Q: What does r2SCAN+D3(BJ) give for N (space group Cmcm)?
A: The volume is 19 Å^3/atom.

Task: estimate the DFT-HSE06 result for rhombohedral ordered Mg<sub>0.5</sub>Hg<sub>0.5</sub>S<sub>0.75</sub>Se<sub>0.25</sub> (space group R3m).
Answer: volume 25 Å^3/atom

Q: What does DFT-HSE06 give for orthorhombic LuVPO (space group Pmma) (+1% biaxial strain in the (100) plane)?
A: The volume is 17 Å^3/atom.

Task: estimate the MS1 result for trigonal LaHfSbO<sub>6</sub> (space group P312) (-1% biaxial strain in the (11-20) plane).
Answer: volume 14 Å^3/atom

Q: What does DFT-PBEsol give for tetragonal YCu<sub>2</sub>GeP (space group I4mm)?
A: The volume is 16 Å^3/atom.

Task: estimate the DFT-PBEsol result for rhombohedral MgCd<sub>5</sub>ZnTe<sub>7</sub> (space group R3m) (-1% uniaxial strain along [11-20]).
Answer: volume 33 Å^3/atom

Task: estimate the DFT-PBEsol result for CrMn2 (space group Fd-3m).
Answer: volume 11 Å^3/atom

Q: What does DFT-PBEsol give for rhombohedral ordered CoGa<sub>0.75</sub>Al<sub>0.25</sub> (space group R-3m)?
A: The volume is 11 Å^3/atom.

Q: What does DFT (LDA) give for tetragonal FeNi<sub>2</sub>Ga (space group P4/mmm)?
A: The volume is 11 Å^3/atom.

Task: estimate the MACE-MPA-0 (machine-learned potential) result for Mg2Hg2SSe3 (space group P3m1).
Answer: volume 28 Å^3/atom

Task: estimate the DFT-PBEsol result for tetragonal LaScAl<sub>2</sub>O<sub>6</sub> (space group P4/mmm) (at 3 GPa).
Answer: volume 10 Å^3/atom

Q: What does DFT-PBEsol give for trigonal ordered IrAl<sub>0.5</sub>In<sub>0.5</sub> (space group P-3m1)?
A: The volume is 15 Å^3/atom.